Computed values

| compound | space group | case | functional | remark | result |
|---|---|---|---|---|---|
| a regular Hf-O bond near the interface of HfO2 on Ge(001) | - | 1.8 Å into the amorphous HfO2 from interface 1, the upper (001) face of Ge against HfO2, total charge 0, reaction: among the atoms of Hf-O + H2O, a step that breaks Ge-Ge, O-Hf, O-Hf, Hf-O and O-H and forms Ge-O, Hf-O, Hf-O and O-H | HISS | one path at one site in one model; a more direct path may be much lower; an end point may not be fully relaxed; the path dips below its start; not checked against measurements | forward barrier 1.47 eV |
| amorphous Ga-Zn oxide (Ga:Zn = 1:2) | - | Ga atom (bonded to 4 O; 2.93 Å from the defect) at an O vacancy (charge +2; the missing O was bonded to 2 Ga and 1 Zn; nearest metals Zn at 2.8 Å, Ga at 2.9 Å, Ga at 3.0 Å, Zn at 3.0 Å and Ga at 3.3 Å) | r2SCAN | not checked against measurements; a learned potential made the glass; includes a lasting rearrangement of the glass; without the cell's charged background, about 0.2 eV higher per unit of positive charge; with the core hole its sign may differ | initial-state Ga 1s binding-energy shift (relative to its element's mean in the defect-free film) 0.61 eV; initial-state Ga 1s binding-energy shift (relative to the same atom without the defect) 0.45 eV |
| titanium monosilicide | Pnma, orthorhombic | lanthanum atom occupying a titanium lattice site, element-rich limits at μi = μi(pure element) or where a vacancy formation energy reaches zero, other compounds neglected | optB86b-vdW on r2SCAN geometries | not checked against measurements | solution energy (Ti-rich, La from bulk La) 3.05 eV; solution energy (Si-rich, La from bulk La) 1.50 eV |
| silicon carbodiimide nitride | Aea2, orthorhombic | titanium interstitial | r2SCAN with HSE06 band edges | a lower state may be missing; less sure for a partly filled d or f shell; an unsure finite-size correction; the host's gap may be too narrow | transition level above valence band (+3/+2) 0.61 eV; transition level below conduction band (+3/+2) 5.16 eV; transition level above valence band (+2/+1) 2.04 eV; transition level below conduction band (+2/+1) 3.73 eV |
| galena (lead sulfide) | - | selenium atom occupying a sulfur lattice site | DD-RSH-CAM | this method missed its lab check | only stable charge 0.00 e |
| wurtzite aluminum nitride | P63mc, hexagonal | scandium atom occupying an aluminum lattice site paired with an yttrium atom occupying an aluminum lattice site, charge -1, spin 1/2, about C1 symmetry, nucleus: Al with 4 N at 1.86 to 1.93 Å, 3.04 Å from the atom with the most spin | HSE06 | the isotropic part lacks core polarization | principal ²⁷Al hyperfine value (smallest in size) 2.98 MHz; principal ²⁷Al hyperfine value (middle in size) 3.04 MHz; principal ²⁷Al hyperfine value (largest in size) 24.1 MHz |
| gaseous SnClI | - | name: chloroiodotin | G0W0@ωB97X-D3(BJ)//ωB97X-D3(BJ) | not checked against measurements | binding energy of occupied level 8 (counted from the highest, with levels of like energy grouped) 24.5 eV |
| W2C | P-31m | Na on W's site | PBEsol on r2SCAN geometries | not checked against measurements | solution energy (against bulk Na and bulk W) 2.07 eV |
| diamond cubic Si | Fd-3m | Ge on Si's site next to S on Si's site, net spin 1 μB at charge +1 and 0 μB at charge 0 | r2SCAN + one-dimensional multiphonon theory with HSE06 coupling | other routes probably dominate; such values missed their lab check badly, and real capture can be far faster | direct multiphonon capture cross-section at 300 K (electron capture at charge +1) 1.1e-15 cm² |
| the reaction Rh(EtCp)(chd)* + O* → Rh(EtCp)* + cyclo[CH(O)CHCH2CH2CHCH]* on Rh(211) precovered with 7.9 O per nm² | - | 1.78 nm² cell, chd: 1,3-cyclohexadiene | optB88-vdW//rev-vdW-DF2 | the same calculation in rev-vdW-DF2 missed its lab check on clean surfaces' barriers; the layer rearranges into a higher form than its reference, and a lower one may exist; an adsorbate's ring lies on the surface, and has nearly left its metal; the barrier may be too high, as the path starts above the reactants' lowest state; the barrier may be too low, as DFT didn't follow the whole path; DFT didn't follow the whole path | activation barrier from the separately adsorbed reactants 2.92 eV |
| Al(CH3)2Cl adsorbed on Al-terminated θ-CuAl2(001) precovered with 1.1 iPr-amd per nm² | - | 1.83 nm² cell, iPr-amd: N,N'-diisopropylacetamidinate | rev-vdW-DF2 | this method missed its lab check on clean surfaces; the clean surface's cell may differ in width | change in adsorption energy from the clean surface (positive if weaker) -0.03 eV |
| amorphous Al2O3 surface with 7.2 OH groups per nm² | - | band of the O-H stretch of hydrogen-bonded OH bonded to two Al (the higher in wavenumber of 2 such; one mode per cell) at the reacting site after the step O-H* + HfCl4 → O-HfCl3* + HCl, 1.1 nm² per periodic cell | rev-vdW-DF2 | such values missed their lab check in r2SCAN+rVV10; one small patch, and a learned potential made the glass; other bonds also changed, which the equation doesn't show; the product may have lower forms | harmonic wavenumber 3316 cm-1 |
| cubic lanthanum oxide | Ia-3, cubic | lead atom occupying a lanthanum lattice site, at the 8a Wyckoff position with 6 O nearest neighbours, average distance 2.45 Å | HSE06 | - | distance from the Pb atom to its nearest neighbour, O (charge +1) 2.25 Å; displacement of the Pb atom from the lattice site (charge +1) 0.00 Å; distance from the Pb atom to its nearest neighbour, O (charge -2) 2.54 Å; displacement of the Pb atom from the lattice site (charge -2) 0.44 Å; distance from the Pb atom to its nearest neighbour, O (charge -3) 2.53 Å; displacement of the Pb atom from the lattice site (charge -3) 0.77 Å |
| a-GaZnO (Ga:Zn = 2:1) | - | O atom (bonded to 2 Ga and 2 Zn; 2.92 Å from the defect) at an O vacancy holding one H (charge -1; as H on metal; the missing O was bonded to 3 Ga; nearest metals Ga at 1.7 Å, Ga at 1.8 Å, Ga at 2.2 Å, Zn at 2.9 Å and Ga at 3.1 Å) | LAK on r2SCAN geometries | such values missed their lab check; a learned potential made the glass; metals trap two of the electrons | quadrupole coupling C_Q of ¹⁷O 3.02 MHz |
| clean Ge(100)-p(2×2) with buckled dimers | - | Cl atom (in Cl3Zr; bonded to Zr; one of 2 alike) of the adsorbed product of the step ZrCl4 → ZrCl3* + Cl*, adsorbed at an areal density of 0.78/nm² | HSE06 ΔSCF on r2SCAN+rVV10 geometries | not checked against measurements; the product may have lower forms | core-level Cl 2p3/2 binding-energy shift (relative to Cl bonded to Zr in gaseous ZrCl4) -2.97 eV |
| Ru segregated at the Σ9 (114)[1-10] symmetric tilt grain boundary in fcc Cu | - | solute concentration at the boundary of 1 atom/1.08 nm² | PBEsol | only its sign in r2SCAN was checked against measurements | Rice-Wang change in the work of separation per solute atom (negative if embrittling) (solute at its most stable site on either fracture surface) 0.44 eV |
| CH2CHCH2 adsorbate on delta-Ni2Si(100) indexed with b < a < c, Ni termination, precovered with Cl at 1.9 nm⁻² | - | slab cell with a surface area of 1.05 nm² | rev-vdW-DF2 | - | net Bader charge on the adsorbate -0.13 e; work function change on adsorption -0.54 eV; highest harmonic wavenumber of the adsorbate 3124 cm-1 |
| the aqueous cleavage of the Hf-O bond of HfF3-OHf(OH)3 (a cluster model of HfO2) by F⁻ | - | 3 further explicit waters, etchant at 1 mol/L, a path on which the metal first binds the new group | ωB97M-V/SMD//B3LYP-D4 | this method missed its lab check; includes the metal's uptake of water; the metal may hold too few waters; forms with a further bridge, which can be much lower, were left out | Gibbs energy of the reactant complex relative to the separated reactants (25 °C) -97.1 kJ/mol; Gibbs energy of the first transition state relative to the separated reactants (Hf-F forms, 25 °C) -77.7 kJ/mol; Gibbs energy of the intermediate relative to the separated reactants (with the bond whole and a new group other than water on the metal, 25 °C) -169.3 kJ/mol; Gibbs energy of the second transition state relative to the separated reactants (Hf-O breaks, 25 °C) -97.4 kJ/mol; Gibbs energy of the product complex relative to the separated reactants (25 °C) -123.0 kJ/mol |
| amorphous indium gallium zinc oxide with an atomic ratio of In:Ga:Zn = 1:1:4 | - | In atom (bonded to 5 O; 3.83 Å from the defect) at an O vacancy with one H 3.6 Å away (charge -1; as H on metal; the missing O was bonded to 2 In and 2 Zn; the metals nearest to the vacant site are In at 1.8 Å, In at 2.1 Å, Zn at 2.3 Å, Zn at 2.4 Å and In at 3.5 Å) | r2SCAN | not checked against measurements; a learned potential made the glass; it may ionize in a larger cell; metals trap two of the electrons, and in HSE06 such forms are almost never as stable as charge +1; without the cell's charged background, about 0.2 eV higher per unit of positive charge; with the core hole its sign may differ | initial-state In 1s binding-energy shift (relative to its element's mean in the defect-free film) -0.21 eV; initial-state In 1s binding-energy shift (relative to the same atom without the defect) -0.14 eV |
| gaseous SbCl2 | - | name: antimony dichloride | binary-encounter-Bethe (BEB) theory on G0W0 levels//ωB97X-D3(BJ) | this method missed its lab check | peak total electron-impact ionization cross section 11.7 Å² |
| reaction AlH(Cp)* → AlH* + (Cp)* on Al/Cu-terminated η2-CuAl(001) (axes b < c < a) | - | - | harmonic transition-state theory on optB88-vdW//rev-vdW-DF2 | the same calculation in rev-vdW-DF2 missed its lab check on barriers | log10 of the forward rate constant in s⁻¹ (200 °C) 9.2; log10 of the forward rate constant in s⁻¹ (300 °C) 9.7; log10 of the forward rate constant in s⁻¹ (400 °C) 10.1; log10 of the backward rate constant in s⁻¹ (300 °C, per site at unit coverages) 6.9 |
| clean Mo(110) surface | - | band of the C-H stretch of CH3 bonded to Mo and Si (the 3rd highest in wavenumber of 3 such; one mode per cell) at the reacting site after the step SiHMe3 → SiMe3* + H*, 1.1 nm² per periodic cell | rev-vdW-DF2 | the product may have lower forms | mean length of the stretching bonds 1.138 Å |
| titanium nitride | Fm-3m, cubic | ordered alloy with Ta substituting for 1 of 8 Ti atoms, neutral Ti7TaN8 cell of symmetry Fm-3m | r2SCAN | good to about 1 Å³ | volume change per Ta atom (from the pure host) 2.7 Å³ |
| non-crystalline Ga2O3 | - | O atom (neighbours Ga at 1.90 Å (which has 4 O), Ga at 1.94 Å (4 O), Ga at 1.98 Å (5 O); 1.47 Å from the defect) at an O vacancy (charge +2; the missing O was bonded to 4 Ga; nearest metals Ga at 2.1 Å, Ga at 2.1 Å, Ga at 2.3 Å, Ga at 2.4 Å and Ga at 3.1 Å) | r2SCAN with half a core hole | such values missed their lab check; a learned potential made the glass | shift of the onset of the O K-edge absorption (relative to the same atom without the defect) -0.02 eV; shift of the centroid of the O K-edge absorption (relative to the same atom without the defect) -0.29 eV |
| neodymium-doped HfO2 in the polar Pca2_1 phase, Nd on 6.25% of cation sites with compensating V_O on 1.56% of O sites | - | (001) film, 0% biaxial strain, Hf30Nd2O63 SQS cell, homogeneous polarization switching with polar and spacer layers interchanged | r2SCAN | the same calculation in r2SCAN+rVV10 missed its lab check; real films switch at far lower fields | intrinsic coercive field from the path's steepest slope (forward) 15.2 MV/cm; intrinsic coercive field from the path's steepest slope (backward) 9.8 MV/cm |
| cleavage of the W–O bond by aqueous HF2⁻ in the WO2(OH)-OWO2OH cluster model of WO3 | - | microsolvated by 4 extra waters, 1 mol/L etchant, metal binds the entering ligand first | B3LYP-D4/C-PCM | this method missed its lab check; the metal has fewer neighbors than in many solids, so may react far more easily than its film; the metal may hold too few waters; ωB97M-V's barriers on metals are below measured ones; forms with a further bridge, which can be much lower, were left out | Gibbs energy rise at 25 °C (between the two points that set ωB97M-V's barrier) 36.1 kJ/mol |
| rhombohedral barium titanate | - | magnesium atom occupying a barium lattice site | HSE06 | the carriers may be the host's own; a charge may not be stable; the host's gap is unsure | transition level above valence band (+2/0) 1.01 eV; transition level below conduction band (+2/0) 3.15 eV |
| an isolated pair of neutral La and Re atoms | - | lowest electronic state found, relative to the separate atoms | scalar-relativistic LDA | not checked against measurements | interaction energy (0.4 Å apart) 8826.2 eV; interaction energy (0.45 Å apart) 6118.9 eV; interaction energy (0.5 Å apart) 4392.6 eV; interaction energy (0.6 Å apart) 2407.3 eV; interaction energy (0.7 Å apart) 1372.9 eV; interaction energy (0.8 Å apart) 810.3 eV |
| ruthenium monosilicide | Pm-3m, cubic | fully relaxed (110)[1-11] shear deformation | r2SCAN | past the first instability in r2SCAN | stiffness of the softest long-wavelength acoustic wave (at 14% shear strain) 45.9 GPa; stiffness of the softest long-wavelength acoustic wave (at 17.5% shear strain) 21.7 GPa |
| amorphous In-Ga-Zn oxide (In:Ga:Zn = 1:3:2) | - | O atom (neighbours Ga at 1.83 Å (which has 4 O), Ga at 1.83 Å (4 O), Zn at 1.92 Å (4 O)), defect-free, quenched sample 8 | r2SCAN ΔSCF | not checked against measurements; a learned potential made the glass | core-level O 1s binding-energy shift (relative to its element's mean in the defect-free film) 0.17 eV |
| gaseous MoO(acac)2 | - | name: bis(acetylacetonato)oxomolybdenum | binary-encounter-Bethe (BEB) theory on G0W0 levels//ωB97X-D3(BJ) | not checked against measurements | electron-impact ionization rate coefficient (Maxwellian electrons, kT = 2 eV) 2e-15 m³/s; electron-impact ionization rate coefficient (Maxwellian electrons, kT = 3 eV) 1.1e-14 m³/s; electron-impact ionization rate coefficient (Maxwellian electrons, kT = 5 eV) 5.7e-14 m³/s; electron-impact ionization rate coefficient (Maxwellian electrons, kT = 10 eV) 2.7e-13 m³/s |
| zero-bias junction of FE Hf0.5Zr0.5O2(001) (Pca2_1) with O-terminated RuO2(100) on both sides | - | 8 cation planes thick, ordered alloy, rutile RuO2 strained to fit the film, abrupt single-domain model, polarization counted from cubic fluorite, with 1 O added for each outermost cation at its top interface, polarized toward the top interface | RPBE on r2SCAN+rVV10 geometries | not checked against measurements; carriers spilled into the film in r2SCAN+rVV10, so barriers and fields reflect a pinned band edge, not the interface; sensitive to spin in the reference capacitor; the reference film became distorted at an interface | shift of the top interface's electron barrier from the stoichiometric interface's 2.79 eV |